Calculated properties

Compound; Symmetry; System; Method; Density of states within about 0.4 eV of the Fermi level [states/eV per atom]
MgHfCuZn; F4̄3m; neutral Zn-on-Mg antisite defect (ZnMg), 32-atom cell; PBEsol; 0.353